Computed values

compound, space group, functional, remark, result
Li₂CO₃(001) (zabuyelite type)/Cu₃Au(111) interface, -, r2SCAN+rVV10, -, spacing 2.55 Å
YSr₂O₃, No. 71, r2SCAN+rVV10, -, work of adhesion to Mg(0001) by r2SCAN+rVV10 1.25 J/m²
HfRu/a-ZrO₂ stack, -, DFT (r2SCAN), a learned potential made the glass, work function of the parted electrode 3.70 eV; unrelaxed work of separation 3.70 J/m²
F-43m HoNiSb(100) on P4mm BaTiO3(100), -, r2SCAN+rVV10, -, work of separation 1.68 J/m²; shortest distance across 1.80 Å; interface dipole -0.283 eV
"Im-3m Na(100) on P4/mmm FePt(001), fit 3", -, r2SCAN+rVV10, -, work of separation 1.86 J/m²; shortest distance across 2.83 Å; contact potential -2.48 eV
Pt(110) [Fm3̄m] on top of GaN(110) [F4̄3m], -, r2SCAN+rVV10, this method failed a lab check: work of separation, work of separation 2.42 J/m²
"Fd-3m Mg2GeO4(110) on P63/m Ba4Ta2O9(10-10), fit 2", -, r2SCAN+rVV10 with HSE06 band edges, -, valence offset (film less substrate) -2.36 eV; conduction offset (film less substrate) -2.71 eV
"Si/Ge₀.₆₅₆₂₅Si₀.₃₄₃₇₅ interface, pseudomorphic on Si₀.₅Ge₀.₅(001)", -, HSE06 + spin-orbit coupling, -, electron barrier from the first layer into the second 0.548 eV; hole barrier from the first layer into the second -0.430 eV; theoretical first layer's gap 0.793 eV; theoretical second layer's gap 0.911 eV